Calculated properties

1. trigonal TaSn2F9 in P-3m1, trigonal: DFT-HSE06 calculated band-gap energy 5.48 eV
2. rhombohedral Ag2PdLi2 in R-3m, rhombohedral: DFT-r2SCAN atomic volume 15.4 Å3/atom
3. monoclinic Ba2Sb2P5Br in P21/m, monoclinic: r²SCAN+rVV10 E_form -0.78 eV atom⁻¹
4. monoclinic ordered Ba0.5Sr0.5TiO3 in Cm, monoclinic: r²SCAN+rVV10 E_form -3.50 eV atom⁻¹